Sc<sub>3</sub>IrRhGe (No. 139) was studied in GGA-PBEsol, where its density of states within about 0.4 eV of the Fermi level equals 0.425 states/eV per atom.

NiTaF<sub>6</sub> (No. 123) (P4/mmm order with 33% unlike pairs) was studied in GGA-PBEsol (remark: doubtful), where its density of states within about 0.4 eV of the Fermi level equals 0.620 states/eV per atom.

Nb<sub>4</sub>TiC<sub>3</sub> (No. 194) was studied in WC, where its density of states within about 0.4 eV of the Fermi level equals 0.675 states/eV per atom.

Within MS0, ordered Ta<sub>0.25</sub>Nb<sub>0.75</sub>Ni<sub>2</sub>Cu (No. 42) is found to have a density of states within about 0.4 eV of the Fermi level of 0.555 states/eV per atom.

Within HSE, Nb<sub>3</sub>Ni<sub>2</sub>AgAl<sub>15</sub> (No. 8) is found to have a density of states within about 0.4 eV of the Fermi level of 0.322 states/eV per atom.

Within GGA-PBEsol, MgMnCoPt (No. 111) (+1% biaxial strain in the (100) plane) is found to have a density of states within about 0.4 eV of the Fermi level of 0.823 states/eV per atom, a spin polarisation near the Fermi level of 16.93 %, a largest spin moment on one atom of 3.134 μB, an energy relative to the unstrained cell of 1.330 meV/atom and a mean in-plane stress, positive in tension of 1.504 GPa.

HfPd9Ga2 (P4/mmm) (on the lattice of HfPd9Sn2) was studied in BEEF-vdW, where its density of states within about 0.4 eV of the Fermi level equals 0.690 states/eV per atom.

HfIrSb (No. 131) was studied in r²SCAN, where its density of states within about 0.4 eV of the Fermi level equals 0.427 states/eV per atom and its energy relative to the F-43m order equals 382.7 meV/atom.

Within r2SCAN+D4, C<sub>4</sub>H<sub>9</sub>As<sub>7</sub> (No. 11) is found to have a density of states within about 0.4 eV of the Fermi level of 0.088 states/eV per atom.

Within N12, ordered MoS<sub>0.2</sub>Se<sub>0.8</sub>Te (No. 156) (remark: doubtful: the average over energy may be far from the value at the Fermi level itself, and can even change the other way) is found to have a density of states within about 0.4 eV of the Fermi level of 0.576 states/eV per atom.

Ge<sub>3</sub>Si<sub>2</sub>C (No. 156) was studied in r²SCAN, where its density of states within about 0.4 eV of the Fermi level equals 0.109 states/eV per atom.

ordered Hf<sub>0.6</sub>Ti<sub>0.4</sub>Se<sub>1.8</sub>Te<sub>0.2</sub> (No. 156) (-3% uniaxial strain along [11-20]) was studied in r2SCAN+D3(BJ) (remark: doubtful: the average over energy may be far from the value at the Fermi level itself, and can even change the other way), where its density of states within about 0.4 eV of the Fermi level equals 0.200 states/eV per atom.

MgTiRh<sub>4</sub>Zn<sub>2</sub> (No. 123) (P4/mmm order with 100% unlike pairs) was studied in optB86b-vdW, where its density of states within about 0.4 eV of the Fermi level equals 0.426 states/eV per atom.

Hf<sub>2</sub>Co<sub>3</sub>Ge (No. 194) was studied in GGA-PBEsol, where its density of states within about 0.4 eV of the Fermi level equals 0.909 states/eV per atom, its shear modulus (Hill average) equals 90.17 GPa, its Young's modulus (Hill average) equals 235.7 GPa, its elastic constant C11 equals 368.6 GPa, its elastic constant C12 equals 100.8 GPa and its elastic constant C13 equals 131.3 GPa.

Within DFT-LDA, Y4AsSb2Se (P2/m) is found to have a density of states within about 0.4 eV of the Fermi level of 0.271 states/eV per atom.

Cr<sub>2</sub>Au<sub>5</sub>Si (No. 55) was studied in MS0 (remark: not the ground state), where its density of states within about 0.4 eV of the Fermi level equals 0.373 states/eV per atom, its spin polarisation near the Fermi level equals 14.22 % and its largest spin moment on one atom equals 3.670 μB.